* tetragonal (P42/nmc) Hf0.5Zr0.5O2 with La on 6.25% of the cation sites and compensating vacancies on 1.56% of the O sites, stress-free, one quasi-random Hf15Zr15La2O63 cell: LDA (remark: not checked against measurements) shortest edge length of the pseudo-cubic unit cell 5.055 Å, median of the three pseudocubic lattice parameters 5.061 Å, longest pseudocubic lattice parameter 5.125 Å
* amorphous InGaZnO4 of low density (4.75 g/cm³), Zn atom (bonded to 4 O; 2.87 Å from the defect) at an O vacancy holding one H (charge +1; as H on metal; the missing O was bonded to 2 In and 1 Zn; nearest metals In at 2.1 Å, Zn at 2.5 Å, In at 2.6 Å, Zn at 2.9 Å and Zn at 3.7 Å): r²SCAN (remark: such values missed their lab check; a learned potential made the glass) ⁶⁷Zn NQCC (C_Q) 38.0 MHz, electric field gradient asymmetry parameter 0.44
* reaction AlH3* + CuCl* → AlH3Cl* + Cu* on Cu(111): rev-vdW-DF2 (remark: this method puts whole depositions too far uphill) energy change of the surface reaction, each species adsorbed on its own -0.37 eV
* non-crystalline SiO2 with 1 mol of OH per 6 mol of Si (simulation cell Si36O75H6), reaction Si-OH + H2O → Si-OH + H2O of one molecule with one Si-OH bond, single reaction site chosen for low E_product, 1.62 Å bond, first shell of attacked Si: 4 O, of leaving O: 1 H and 1 Si, θ(Si–O–H) = 116°: rev-vdW-DF2 on r2SCAN+rVV10 geometries (remark: barely checked against measurements; the glass is a bond-switching model; probably about 0.2 eV too low, to judge by coupled cluster on molecules; leaves out any barrier to the bond's final parting) ETS (vs. free gas + empty glass) 0.78 eV, reaction barrier measured from the molecule's most stable state beside the bond 0.81 eV
* amorphous In-Zn-O with In:Zn = 5:1, O atom (neighbours In at 2.08 Å (which has 5 O), In at 2.12 Å (5 O), In at 2.24 Å (6 O), In at 2.27 Å (6 O); 3.43 Å from the defect) at an O vacancy (charge +2; the missing O was bonded to 4 In; nearest metals In at 2.3 Å, In at 2.5 Å, In at 2.6 Å, In at 2.7 Å and Zn at 3.2 Å): r²SCAN (remark: such values missed their lab check; a learned potential made the glass) electric quadrupole coupling constant C_Q of the O-17 nucleus 3.76 MHz, electric field gradient asymmetry parameter 0.80
* gas-phase dissociation Ti(CF3)(OMe)3⁺ → Ti(CF3)(OMe)2 + OCH3⁺ (rearranged): ωB97M-V//ωB97X-D3(BJ) (remark: not checked against measurements) dissociation energy at 0 K 2.24 eV
* adsorbate-free Ag(111) surface, ordered monolayer of the thiol C6H5F9S (R-SH → RS* + ½ H2, R = 1H,1H,2H,2H-perfluorohexyl): r2SCAN+rVV10 on rev-vdW-DF2 geometries (remark: not checked against measurements; without the metal adatoms that real thiolates bind; a small difference, which magnifies errors) differential reaction energy per molecule from 2.32 to 2.78 molecules/nm² (negative = favorable) -1.2 eV, differential reaction energy per molecule from 2.78 to 3.47 molecules/nm² (negative = favorable) -1.3 eV
* m-phase ZrO2(010) film between TiN(001) contacts with 5.5 added oxygen atoms per square nanometer, Zr atom (bonded to 7 O at 2.08 to 2.34 Å; 2.6 Å from the defect's centre; 2.9 Å into the monoclinic ZrO2(010) from the electrode's outer plane) at interstitial H (2.0 Å into the monoclinic ZrO2(010) from the electrode's outer plane) in a stack: PBEsol ΔSCF on r2SCAN geometries (remark: atoms' shifts narrowly missed their lab check; one small model of the interface; without the defect, a final state screened by an electron from the metal, up to 1 eV under the poorly screened one; a final state screened by an electron from the metal, up to 1 eV under the poorly screened one) defect-induced shift in the Zr 3d binding energy of the same atom 0.03 eV, Zr 3d core-level shift in the initial-state approximation, with respect to the same atom in the absence of the defect 0.17 eV, screening part of the defect-induced Zr 3d core-level shift (same atom, with vs. without the defect) -0.14 eV
* Si0.5Ge0.5(100)-2×1 capped with one F per dimer atom, etch step F2(g) → F (on a further Ge) + F (on its neighbour Ge and a further Ge), with the surface's Ge-Ge parted (the first reaction of F2 near the Si-Ge back bond of (*Ge)(*Si)SiF2; once the site has reacted with 1 F2), Si site starting with two Si–F bonds (1.59, 1.59 Å), one Si–Si bond (2.34 Å) and one Si–Ge bond (2.38 Å), 1.22 nm² periodic cell: r2SCAN+rVV10 (remark: this method missed its lab check on barriers; another bond may react more easily; one random arrangement of the alloy; the saddle may be that of another motion) Ea from the adsorbed state 0.05 eV, relative energy of the transition state, with the separated reactants as zero -0.18 eV, barrier height for the reverse reaction 4.55 eV, max_(i<j) (Ej − Ei) along the reaction path 0.05 eV
* an isolated pair of neutral Ne and Tl atoms, lowest electronic state found, relative to the separate atoms: scalar-relativistic PBE0 (remark: not checked against measurements) interaction energy at a separation of 0.6 Å 698.0 eV, interaction energy at a separation of 0.7 Å 411.4 eV, interaction energy at a separation of 0.8 Å 253.7 eV
* CCH2CH2CH(O)CHC adsorbed on the W(110) surface: r2SCAN+rVV10//rev-vdW-DF2 (remark: the same calculation in rev-vdW-DF2 missed its lab check) energy of formation from CH4(g), H2O(g) and H2(g) 3.29 eV
* amorphous multicomponent oxide with In, Ga and Zn cations in a mole ratio of 1:1:2, Ga atom (bonded to 4 O at 1.82 to 1.86 Å), defect-free, melt-quenched sample 5: r²SCAN (remark: such values missed their lab check; a learned potential made the glass) ⁷¹Ga quadrupolar coupling constant C_Q 10.3 MHz, electric field gradient asymmetry parameter 0.82
* a-SiO2 (4.1 OH/nm²), Si atom (in Cl2Si; bonded to 2 Cl, and to 2 O of the surface) of the adsorbed product of the step O-H* + O-SiCl3* → (O)2SiCl2* + HCl (earlier: SiCl4 binds at O-H and loses Cl as HCl), surface coverage 0.69 nm⁻²: PBEsol ΔSCF on r2SCAN+rVV10 geometries (remark: its lab check passed, but had no case like this; one small patch, and a learned potential made the glass; the surface is metastable, as it has a lower form; the product may have lower forms) silicon 2p3/2 ionisation energy referred to the adsorbate-free surface's vacuum level after calibration against a single measured line 109.27 eV, Si 2p3/2 BE shift from the substrate signal 0.68 eV
* amorphous In-Ga-Zn oxide (In:Ga:Zn = 5:1:6), Zn atom (bonded to 3 O and 1 H; to 4 O without the defect; 1.72 Å from the defect) at interstitial H (charge -1; as H on metal; nearest metals Zn at 1.7 Å, Zn at 1.7 Å, Ga at 2.8 Å, Zn at 3.0 Å and In at 3.1 Å): HSE06 on r2SCAN geometries (remark: such values missed their lab check; a learned potential made the glass; usually not the lowest form at this charge) ⁶⁷Zn NQCC (C_Q) 18.6 MHz
* wurtzite Al0.67Sc0.33N:Zn (6.25% of cation sites) with compensating N vacancies (2.08% of N sites), zero pressure, single Al29Sc16Zn3N47 SQS realization, uniform (no nucleation or domain walls) switching through the layered hexagonal structure: LDA switched charge density along c divided by two (Ps) 104.5 μC cm⁻²
* amorphous multicomponent oxide with In, Ga and Zn cations in a mole ratio of 1:4:1, metal atom (of those within 4 Å) whose 1s level changes most at an O vacancy (charge +2): r2SCAN ΔSCF (remark: not checked against measurements; a learned potential made the glass; without the cell's charged background, about 0.2 eV higher per unit of positive charge; some sites include a lasting rearrangement of the glass) avg. ΔBE(Ga 2p) (6 Ga sites, vs. mean Ga BE of the defect-free film) 0.56 eV, Ga 2p binding energy minus its mean value in the defect-free film (minimum over 6 Ga sites) 0.10 eV, shift in Ga 2p core-electron binding energy (ΔCEBE) from the Ga average of the film without defects, maximum of 6 gallium sites 0.89 eV
* gas-phase dissociative electron attachment e⁻ + HfF(NMe2)3 → Hf(NMe2)3⁻ + F: PBE0-D3(BJ)//ωB97X-D3(BJ) (remark: not checked against measurements) Eth (thermochemical, 0 K) 6.81 eV
* gas-phase reaction VHCl3 → VCl3 + H: r2SCAN-D4//PBE0-D3(BJ) (remark: not checked against measurements) bond dissociation enthalpy at 298 K 194.5 kJ mol⁻¹
* β-Si3N4(0001) surface with 6.0 NH2 and 6.0 NH groups per nm², F atom (bonded to Si of the surface; accepting an H bond from N) of reacted F2 (split into FH2N (with NH2 from the slab, with no bond to the surface) and F (on Si)), surface coverage 0.67 nm⁻²: r2SCAN+rVV10 (remark: other products may be lower) F–Si bond length to the surface 1.61 Å, length of the hydrogen bond accepted from nitrogen, measured between H and the acceptor 2.09 Å, vertical offset Δz from the highest non-H atom of the pre-adsorption surface -0.2 Å
* polar orthorhombic (Pca21) ZrO2 with Ge on 6.25% of the cation sites and uncompensated vacancies on 1.56% of the O sites, stress-free, one quasi-random Zr30Ge2O63 cell, uniform polarization reversal through the tetragonal structure: HSE06 on r2SCAN+rVV10 geometries (remark: not checked against measurements) barrier height for polarization switching 21.9 meV per formula unit
* amorphous In-Ga-Zn oxide (In:Ga:Zn = 4:2:3), O atom (bonded to 2 In and 2 Zn; 2.70 Å from the defect) at interstitial H (charge -1; as H on metal; nearest metals Zn at 1.6 Å, Zn at 2.0 Å, Ga at 2.5 Å, In at 3.2 Å and In at 3.2 Å): r²SCAN (remark: not checked against measurements; a learned potential made the glass; usually not the lowest form at this charge; without the cell's charged background, about 0.2 eV higher per unit of positive charge; with the core hole its sign may differ) initial-state O 1s binding energy relative to the average for oxygen in the defect-free film -0.09 eV, initial-state oxygen 1s core-electron binding energy minus that of the same atom without the defect -0.40 eV
* hydroxylated monoclinic HfO2(-111) with 2.3 terminal and 2.3 bridging OH/nm², reaction O-H* + (O)2Hf(NMe2)2* → (O)3Hf(NMe2)* + HNMe2 (later ligand exchange; following O-H* + Hf(NMe2)4 → O-Hf(NMe2)3* + HNMe2 and then O-H* + O-Hf(NMe2)3* → (O)2Hf(NMe2)2* + HNMe2; the grafted Hf is bonded to four O of the surface), A = 1.31 nm² per surface cell: transition-state theory on r2SCAN+rVV10 (remark: this method missed its lab check on barriers; may be largely strain; the products lie above the transition state) log₁₀ of the first-order rate constant for crossing the barrier from the start of the path, in s⁻¹, at 100 °C 3.6, log₁₀ of the first-order rate constant for crossing the barrier from the start of the path, in s⁻¹, at 200 °C 5.4, log₁₀ of the first-order rate constant for crossing the barrier from the start of the path, in s⁻¹, at 300 °C 6.6, log₁₀ of the first-order rate constant for crossing the barrier from the start of the path, in s⁻¹, at 400 °C 7.5
* Mo(110) (clean surface), reaction Ru(tmm)(CO)3 → Ru(tmm)(CO)3* (between the inhibitors; Ru(tmm)(CO)3 = tricarbonyl(trimethylenemethane)ruthenium) at a full inhibitor layer of (dimethylamino)trimethylsilane (bound by SiMe3(NMe2) → SiC5H14N* + ½ H2; 2.0 per nm²), A = 1.54 nm² per cell: r2SCAN+rVV10 (remark: not checked against measurements; the inhibitors move aside, over an unknown barrier) energy change of reaction from isolated reactants to adsorbed products -4.81 eV
* isolated neutral Cu–Pb diatomic system, lowest-lying state found, measured from the free-atom dissociation limit: scalar-relativistic r2SCAN (remark: not checked against measurements) interaction energy at a separation of 0.35 Å 8325.5 eV, interaction energy at a separation of 0.4 Å 5711.6 eV, interaction energy at a separation of 0.45 Å 4043.6 eV, interaction energy at a separation of 0.5 Å 2906.9 eV, interaction energy at a separation of 0.6 Å 1533.4 eV, interaction energy at a separation of 0.7 Å 856.8 eV